Relaxed structures from a DFT study of Zn on Ga's site at the Ga core of the Lomer edge dislocation in GaAs (F-43m)

They can include metastable forms and reference structures, such as a clean host or a free molecule. Learned potentials proposed many of the starting structures, and made any amorphous part.

The defect in the dipole's cell (As280Ga279Zn, charge +1), relaxed in r2SCAN:
560
Lattice="19.9079 -20.1493 -2.0116 19.9108 20.1493 1.9971 0 0 16.0337" pbc="T T T"
Ga 19.957 -18 -0.01
As 22.052 -16.567 -0.014
As 18.076 -16.509 -0.011
Ga 20.448 -12.25 -0.013
Ga 24.44 -12.288 -0.016
Ga 16.553 -12.138 -0.01
Ga 12.635 -11.972 -0.007
As 26.511 -10.881 -0.008
As 18.537 -10.751 -0.011
As 22.459 -10.815 -0.012
As 10.617 -10.666 -0.005
As 14.642 -10.672 -0.01
Ga 8.62 -6.669 0
Ga 12.605 -6.669 -0.009
Ga 16.51 -6.557 -0.011
Ga 20.38 -6.475 -0.01
Ga 24.384 -6.469 -0.011
Ga 28.472 -6.386 -0.012
Ga 32.583 -6.386 -0.012
As 10.615 -5.364 -0.004
As 6.716 -5.22 -0.001
As 14.512 -5.218 -0.007
As 18.366 -5.032 -0.008
As 22.325 -5.023 -0.009
As 26.362 -4.975 -0.01
As 34.692 -4.976 -0.012
As 30.527 -4.858 -0.011
Ga 9.389 -1.234 -0.005
Ga 11.825 -1.237 -0.002
Ga 5.561 -0.809 -0.003
Ga 15.663 -0.81 -0.005
Ga 1.543 -0.735 -0.002
Ga 19.689 -0.736 -0.006
Ga 23.731 -0.696 -0.008
Ga 37.323 -0.695 -0.015
Ga 27.823 -0.621 -0.01
Ga 33.233 -0.62 -0.013
As 19.552 -19.4 1.994
Ga 18.297 -15.093 1.993
Ga 22.267 -15.142 1.99
As 20.334 -13.673 1.991
As 24.355 -13.745 1.988
As 16.479 -13.514 1.994
Ga 18.542 -9.358 1.993
Ga 22.464 -9.37 1.992
Ga 26.502 -9.396 1.992
Ga 10.616 -9.324 1.999
Ga 14.637 -9.326 1.993
As 8.605 -8.011 2.003
As 12.629 -8.011 1.995
As 16.587 -7.927 1.994
As 20.48 -7.898 1.994
As 24.468 -7.927 1.995
As 28.515 -7.881 1.993
Ga 10.604 -4.032 1.998
Ga 6.83 -3.858 2.006
Ga 14.389 -3.856 1.995
Ga 18.165 -3.62 1.995
Ga 22.136 -3.593 1.995
Ga 26.226 -3.521 1.994
Ga 34.829 -3.522 1.992
Ga 30.529 -3.366 1.993
As 8.783 -2.516 1.995
As 12.435 -2.517 2.005
As 5.11 -2.208 1.998
As 16.115 -2.207 1.998
As 20.052 -2.142 1.997
As 24.063 -2.114 1.996
As 36.989 -2.114 1.99
As 28.227 -2.022 1.994
As 32.828 -2.022 1.991
Ga 8.241 1.912 2.008
Ga 12.98 1.908 2.015
Ga 4.077 2.106 1.998
Ga 17.151 2.102 1.999
Ga 21.185 2.147 1.999
Ga 25.13 2.207 1.997
Ga 35.926 2.209 1.988
Ga 28.794 2.685 1.993
Ga 32.261 2.685 1.992
As 10.613 3.091 1.986
As 6.267 3.458 1.988
As 14.962 3.452 1.997
As 19.088 3.577 2.002
As 23.067 3.638 2
As 26.77 3.937 1.995
As 34.284 3.938 1.99
As 30.527 4.283 1.992
Ga 8.588 7.704 1.971
Ga 12.644 7.703 1.974
Ga 16.7 7.858 2
Ga 20.694 7.895 2.002
Ga 24.591 8.011 1.999
Ga 28.51 8.177 1.994
As 10.617 9.228 1.998
As 14.63 9.265 2.005
As 18.682 9.33 2.003
As 22.605 9.395 2.001
As 26.503 9.477 1.998
Ga 24.629 13.589 2
Ga 16.761 13.679 2
Ga 20.763 13.672 2
As 18.818 15.125 1.998
As 22.775 15.114 1.998
Ga 19.953 -18.001 3.998
As 22.047 -16.566 3.995
As 18.074 -16.508 3.997
Ga 20.45 -12.251 3.995
Ga 24.442 -12.291 3.993
Ga 16.554 -12.138 3.998
Ga 12.635 -11.972 4.001
As 26.518 -10.89 3.995
As 18.539 -10.751 3.997
As 22.462 -10.816 3.995
As 10.617 -10.666 4.003
As 14.642 -10.672 3.998
Ga 8.62 -6.669 4.008
Ga 12.604 -6.669 3.998
Ga 16.512 -6.559 3.998
Ga 20.38 -6.476 3.998
Ga 24.384 -6.469 3.999
Ga 28.472 -6.386 3.997
Ga 32.582 -6.386 3.996
As 10.615 -5.363 4.002
As 6.715 -5.222 4.007
As 14.513 -5.22 4
As 18.367 -5.033 3.999
As 22.325 -5.023 4
As 26.362 -4.976 3.998
As 34.691 -4.977 3.997
As 30.527 -4.858 3.997
Ga 9.389 -1.242 4.004
Ga 11.825 -1.244 4.008
Ga 5.548 -0.821 4.007
Ga 15.675 -0.821 4.005
Ga 1.54 -0.737 4.006
Ga 19.692 -0.738 4.001
Ga 23.733 -0.697 4
Ga 37.322 -0.696 3.994
Ga 27.824 -0.621 3.998
Ga 33.233 -0.62 3.995
As 7.737 0.519 3.998
As 13.487 0.514 4.009
As 3.674 0.698 4.001
As 17.555 0.696 4.003
As 21.59 0.748 4.003
As 25.626 0.821 4.001
As 35.429 0.823 3.993
As 29.283 1.348 3.997
As 31.771 1.348 3.996
Ga 10.615 4.595 3.984
Ga 6.418 4.902 3.993
Ga 14.811 4.898 3.999
Ga 18.872 5.003 4.004
Ga 22.847 5.053 4.004
Ga 26.679 5.309 3.999
Ga 34.376 5.31 3.994
Ga 30.528 5.582 3.996
As 8.59 6.203 3.992
As 12.641 6.202 3.995
As 16.784 6.399 4.006
As 20.808 6.471 4.006
As 24.664 6.634 4.003
As 28.518 6.843 3.999
As 32.538 6.844 3.994
Ga 10.618 10.733 3.996
Ga 14.642 10.751 4.005
Ga 18.678 10.776 4.006
Ga 22.599 10.789 4.005
Ga 26.505 10.822 4.002
As 16.675 12.22 4.006
As 20.661 12.248 4.004
As 24.555 12.219 4.003
As 12.629 12.268 4.004
Ga 22.973 16.528 4.001
Ga 19.008 16.556 4.002
As 21.088 18.007 3.999
As 19.551 -19.4 6.003
Ga 18.297 -15.093 6.002
Ga 22.266 -15.143 6
As 20.333 -13.673 6
As 24.353 -13.744 5.999
As 16.479 -13.513 6.003
Ga 18.544 -9.359 6.001
Ga 22.466 -9.371 6
Ga 26.507 -9.403 6.001
Ga 10.616 -9.324 6.007
Ga 14.638 -9.327 6.001
As 8.605 -8.011 6.011
As 12.629 -8.011 6.003
As 16.588 -7.928 6.002
As 20.482 -7.899 6.002
As 24.472 -7.931 6.001
As 28.516 -7.882 6.002
Ga 10.605 -4.036 6.008
Ga 6.828 -3.861 6.014
Ga 14.391 -3.86 6.003
Ga 18.169 -3.624 6.004
Ga 22.137 -3.593 6.004
Ga 26.227 -3.521 6.002
Ga 34.828 -3.522 6
Ga 30.529 -3.366 6.001
As 8.783 -2.521 6.005
As 12.436 -2.522 6.015
As 5.106 -2.214 6.009
As 16.12 -2.213 6.008
As 20.054 -2.142 6.005
As 24.064 -2.115 6.004
As 36.988 -2.114 5.998
As 28.227 -2.022 6.003
As 32.828 -2.022 6
Ga 8.19 1.899 6.004
Ga 13.03 1.897 6.011
Ga 4.061 2.098 6.007
Ga 17.168 2.095 6.008
Ga 21.189 2.146 6.007
Ga 25.131 2.207 6.006
Ga 35.925 2.209 5.997
Ga 28.794 2.686 6.002
Ga 32.261 2.685 6
As 10.614 3.098 6.014
As 6.246 3.46 6.002
As 14.982 3.454 6.011
As 19.093 3.579 6.01
As 23.069 3.639 6.008
As 26.771 3.938 6.004
As 34.283 3.938 5.998
As 30.527 4.283 6.001
Ga 8.605 7.702 5.999
Ga 12.628 7.702 6.001
Ga 16.698 7.855 6.009
Ga 20.692 7.895 6.01
Ga 24.59 8.011 6.007
Ga 28.51 8.177 6.003
As 10.617 9.234 6.006
As 14.624 9.257 6.008
As 18.679 9.328 6.01
As 22.603 9.395 6.009
As 26.502 9.477 6.006
Ga 24.628 13.588 6.008
Ga 16.761 13.678 6.01
Ga 20.762 13.672 6.008
As 18.817 15.125 6.007
As 22.774 15.114 6.005
Ga 19.953 -18.001 8.007
As 22.047 -16.566 8.005
As 18.074 -16.508 8.006
Ga 20.45 -12.251 8.005
Ga 24.442 -12.291 8.006
Ga 16.553 -12.137 8.007
Ga 12.635 -11.972 8.01
As 26.518 -10.89 8.007
As 18.539 -10.751 8.006
As 22.462 -10.816 8.005
As 10.617 -10.666 8.012
As 14.642 -10.672 8.007
Ga 8.619 -6.671 8.016
Ga 12.605 -6.671 8.007
Ga 16.513 -6.56 8.006
Ga 20.382 -6.477 8.006
Ga 24.385 -6.47 8.005
Ga 28.473 -6.386 8.007
Ga 32.582 -6.386 8.007
As 10.615 -5.366 8.012
As 6.715 -5.223 8.016
As 14.513 -5.222 8.009
As 18.369 -5.035 8.008
As 22.326 -5.024 8.007
As 26.362 -4.976 8.006
As 34.691 -4.977 8.005
As 30.527 -4.858 8.005
Ga 9.39 -1.244 8.011
Ga 11.826 -1.246 8.015
Ga 5.545 -0.823 8.014
Ga 15.679 -0.823 8.012
Ga 1.537 -0.739 8.015
Ga 19.695 -0.74 8.011
Ga 23.733 -0.697 8.009
Ga 37.321 -0.696 8.002
Ga 27.824 -0.621 8.007
Ga 33.232 -0.62 8.004
As 7.74 0.519 8.008
As 13.485 0.516 8.019
As 3.671 0.696 8.012
As 17.558 0.694 8.014
As 21.59 0.748 8.011
As 25.627 0.821 8.01
As 35.428 0.823 8.001
As 29.283 1.348 8.006
As 31.771 1.348 8.005
Ga 10.615 4.621 8.014
Ga 6.412 4.901 8.011
Ga 14.817 4.897 8.017
Ga 18.874 5.002 8.015
Ga 22.847 5.053 8.013
Ga 26.679 5.31 8.008
Ga 34.376 5.31 8.002
Ga 30.528 5.582 8.005
As 8.585 6.206 8.012
As 12.646 6.205 8.015
As 16.786 6.4 8.017
As 20.809 6.472 8.015
As 24.664 6.635 8.011
As 28.518 6.843 8.007
As 32.538 6.844 8.003
Ga 10.618 10.734 8.013
Ga 14.636 10.745 8.014
Ga 18.676 10.775 8.014
Ga 22.598 10.788 8.013
Ga 26.504 10.822 8.011
As 16.671 12.216 8.013
As 20.659 12.247 8.012
As 24.553 12.218 8.012
As 12.629 12.267 8.013
Ga 22.969 16.524 8.01
Ga 19.007 16.556 8.01
As 21.087 18.007 8.007
As 19.552 -19.4 10.012
Ga 18.297 -15.093 10.01
Ga 22.267 -15.142 10.011
As 20.333 -13.673 10.009
As 24.355 -13.745 10.01
As 16.479 -13.514 10.011
Ga 18.543 -9.359 10.01
Ga 22.465 -9.37 10.009
Ga 26.502 -9.397 10.01
Ga 10.616 -9.324 10.016
Ga 14.638 -9.327 10.01
As 8.605 -8.011 10.021
As 12.629 -8.011 10.013
As 16.588 -7.928 10.011
As 20.481 -7.898 10.011
As 24.468 -7.927 10.008
As 28.515 -7.881 10.01
Ga 10.605 -4.036 10.016
Ga 6.829 -3.861 10.022
Ga 14.391 -3.86 10.011
Ga 18.169 -3.624 10.012
Ga 22.137 -3.594 10.012
Ga 26.227 -3.522 10.011
Ga 34.828 -3.522 10.009
Ga 30.529 -3.366 10.01
As 8.783 -2.521 10.012
As 12.436 -2.522 10.022
As 5.106 -2.214 10.018
As 16.12 -2.213 10.016
As 20.054 -2.143 10.015
As 24.064 -2.115 10.013
As 36.988 -2.114 10.006
As 28.227 -2.022 10.011
As 32.828 -2.022 10.008
Ga 8.189 1.899 10.017
Ga 13.031 1.897 10.023
Ga 4.06 2.098 10.018
Ga 17.168 2.095 10.019
Ga 21.189 2.146 10.016
Ga 25.131 2.207 10.014
Ga 35.925 2.209 10.005
Ga 28.794 2.686 10.01
Ga 32.261 2.685 10.009
As 10.614 3.098 10.014
As 6.246 3.46 10.017
As 14.982 3.454 10.026
As 19.093 3.579 10.02
As 23.069 3.639 10.017
As 26.771 3.938 10.012
As 34.283 3.938 10.007
As 30.527 4.283 10.009
Ga 8.605 7.702 10.026
Ga 12.628 7.702 10.028
Ga 16.698 7.855 10.023
Ga 20.692 7.894 10.019
Ga 24.59 8.011 10.016
Ga 28.51 8.177 10.011
As 10.617 9.233 10.021
As 14.624 9.257 10.021
As 18.679 9.328 10.02
As 22.603 9.395 10.018
As 26.502 9.477 10.015
Ga 24.627 13.587 10.016
Ga 16.76 13.678 10.016
Ga 20.76 13.67 10.016
As 18.817 15.125 10.014
As 22.772 15.112 10.014
Ga 19.957 -18 12.015
As 22.052 -16.567 12.013
As 18.076 -16.509 12.014
Ga 24.44 -12.288 12.016
Ga 20.448 -12.25 12.013
Ga 16.553 -12.137 12.015
Ga 12.635 -11.972 12.018
As 26.511 -10.881 12.01
As 18.537 -10.751 12.014
As 22.459 -10.815 12.012
As 10.617 -10.666 12.02
As 14.642 -10.672 12.015
Ga 8.62 -6.669 12.026
Ga 12.605 -6.669 12.016
Ga 16.512 -6.559 12.015
Ga 20.38 -6.475 12.015
Ga 24.384 -6.469 12.014
Ga 28.472 -6.386 12.015
Ga 32.583 -6.386 12.015
As 10.615 -5.363 12.023
As 6.715 -5.221 12.025
As 14.513 -5.22 12.018
As 18.367 -5.033 12.018
As 22.325 -5.023 12.016
As 26.362 -4.976 12.015
As 34.691 -4.976 12.013
As 30.527 -4.858 12.014
Ga 9.39 -1.241 12.019
Ga 11.826 -1.244 12.022
Ga 5.548 -0.821 12.021
Ga 15.676 -0.821 12.018
Ga 1.539 -0.737 12.024
Ga 19.692 -0.738 12.02
Ga 23.732 -0.697 12.017
Ga 37.322 -0.696 12.01
Ga 27.824 -0.621 12.015
Ga 33.233 -0.62 12.012
As 7.738 0.519 12.02
As 13.488 0.514 12.03
As 3.674 0.698 12.024
As 17.555 0.696 12.026
As 21.589 0.748 12.02
As 25.626 0.821 12.018
As 35.429 0.823 12.009
As 29.283 1.348 12.014
As 31.771 1.348 12.013
Ga 10.614 4.595 12.043
Ga 6.418 4.902 12.029
Ga 14.81 4.898 12.034
Ga 18.872 5.003 12.025
Ga 22.847 5.053 12.021
Ga 26.679 5.31 12.016
Ga 34.376 5.31 12.011
Ga 30.528 5.582 12.013
As 8.589 6.204 12.033
As 12.641 6.202 12.035
As 16.784 6.399 12.028
As 20.808 6.471 12.024
As 24.664 6.634 12.02
As 28.518 6.843 12.015
As 32.538 6.844 12.011
Ga 10.618 10.732 12.031
Ga 14.641 10.751 12.023
Ga 18.678 10.776 12.023
Ga 22.598 10.788 12.022
Ga 26.504 10.822 12.02
As 16.675 12.22 12.02
As 20.661 12.248 12.021
As 24.554 12.219 12.02
As 12.629 12.268 12.022
Ga 22.969 16.524 12.018
Ga 19.006 16.555 12.019
As 21.086 18.006 12.017
As 19.554 -19.399 14.02
Ga 18.294 -15.093 14.018
Ga 22.263 -15.14 14.017
As 20.329 -13.673 14.017
As 24.346 -13.746 14.016
As 16.477 -13.514 14.02
Ga 18.542 -9.358 14.018
Ga 22.464 -9.369 14.017
Ga 26.502 -9.399 14.018
Ga 10.616 -9.324 14.024
Ga 14.637 -9.326 14.019
As 8.605 -8.011 14.029
As 12.629 -8.011 14.021
As 16.587 -7.927 14.02
As 20.48 -7.898 14.019
As 24.468 -7.927 14.018
As 28.515 -7.881 14.018
Ga 10.605 -4.032 14.026
Ga 6.83 -3.858 14.03
Ga 14.39 -3.857 14.02
Ga 18.165 -3.62 14.022
Ga 22.136 -3.593 14.021
Ga 26.226 -3.521 14.019
Ga 34.829 -3.522 14.017
Ga 30.529 -3.366 14.018
As 8.784 -2.516 14.023
As 12.436 -2.518 14.032
As 5.11 -2.208 14.029
As 16.116 -2.207 14.027
As 20.052 -2.142 14.024
As 24.063 -2.114 14.021
As 36.989 -2.114 14.015
As 28.227 -2.022 14.02
As 32.828 -2.022 14.017
Ga 8.242 1.912 14.013
Ga 12.981 1.907 14.019
Ga 4.077 2.106 14.027
Ga 17.151 2.102 14.028
Ga 21.185 2.147 14.024
Ga 25.13 2.207 14.022
Ga 35.926 2.209 14.013
Ga 28.793 2.685 14.018
Ga 32.261 2.685 14.017
As 10.613 3.091 14.042
As 6.267 3.457 14.031
As 14.961 3.452 14.04
As 19.088 3.577 14.029
As 23.067 3.638 14.025
As 26.77 3.938 14.02
As 34.284 3.938 14.015
As 30.527 4.283 14.017
Ga 16.7 7.858 14.032
Ga 20.694 7.895 14.028
Ga 24.59 8.011 14.024
Ga 28.51 8.177 14.02
As 10.617 9.228 14.029
As 14.63 9.265 14.024
As 18.682 9.329 14.028
As 22.604 9.395 14.026
As 26.503 9.477 14.023
Ga 24.628 13.588 14.025
Ga 16.761 13.679 14.025
Ga 20.762 13.672 14.025
As 18.818 15.125 14.023
As 22.774 15.114 14.024
Ga 8.588 7.704 14.055
Ga 12.643 7.703 14.055
As 7.751 0.538 16.025
As 13.474 0.533 16.036
As 3.678 0.7 16.029
As 17.551 0.698 16.031
As 21.588 0.748 16.028
As 25.626 0.821 16.027
As 35.429 0.823 16.018
As 29.283 1.348 16.023
As 31.771 1.348 16.021
Zn 10.616 4.625 16.031
Ga 6.431 4.933 16.027
Ga 14.796 4.927 16.034
Ga 18.875 5.005 16.032
Ga 22.849 5.053 16.029
Ga 26.68 5.309 16.025
Ga 34.375 5.31 16.019
Ga 30.528 5.582 16.022
As 8.594 6.203 16.03
As 12.636 6.202 16.032
As 16.792 6.398 16.034
As 20.812 6.471 16.032
As 24.666 6.634 16.028
As 28.518 6.843 16.024
As 32.537 6.844 16.02
Ga 10.618 10.731 16.03
Ga 14.641 10.75 16.031
Ga 18.678 10.777 16.032
Ga 22.599 10.789 16.03
Ga 26.505 10.822 16.028
As 16.675 12.22 16.03
As 20.662 12.248 16.03
As 24.555 12.22 16.029
As 12.629 12.268 16.03
Ga 22.974 16.528 16.028
Ga 19.008 16.556 16.028
As 21.089 18.007 16.026
